Calculated properties

monoclinic TaNb2Mo8 in C2/m
functional: DFT (r2SCAN)
theoretical Eg: 0.00 eV

monoclinic RbO2F2(100) surface in C2/m, 6.7 Å thin film
functional: HSEsol
theoretical Eg: 0.00 eV

cubic Ta3Mo13 in Pm-3m
functional: DFT (r2SCAN)
theoretical Eg: 0.00 eV

CoNi3Au2Cu2N2 in Fmmm
functional: hybrid DFT (HSE06)
remark: doubtful
theoretical Eg: 0.00 eV

tetragonal TiAu2(101) surface in I4/mmm, 15.8 Å thin film
functional: hybrid DFT (HSE06)
theoretical Eg: 0.00 eV

triclinic magnesium metatitanate(010) surface in P-1, 9.7 Å thin film
functional: sX-LDA
theoretical Eg: 4.86 eV
measured: bulk MgTiO3 (geikielite, R-3): band gap = 3.7 eV

monoclinic Bi2Sb4S3Te6 in Cm, ultrathin sheet, 2 monolayers
functional: HISS
theoretical Eg: 0.91 eV

monoclinic sodium nickelate(110) surface in P21/c, 11.7 Å thin film
functional: r2SCAN+rVV10
theoretical Eg: 0.17 eV

tetragonal YScIn2N4(100) surface in I-4m2, 7.1 Å thin film
functional: hybrid DFT (HSE06)
theoretical Eg: 1.60 eV

monoclinic Mg2Ir3Zn6(100) surface in C2/m, 8.6 Å thin film
functional: hybrid DFT (HSE06)
theoretical Eg: 0.00 eV

cobalt, thin film exposing the (0001) face, approximately 15 Å thick
functional: hybrid DFT (HSE06)
theoretical Eg: 0.00 eV

monoclinic Ca2LaTaO6(010) surface in C2/m, 8.8 Å thin film
functional: DFT (r2SCAN)
remark: doubtful: the cells may differ in a second way, such as a distortion that only some of them made, so their differences needn't come from the stated change
theoretical Eg: 2.78 eV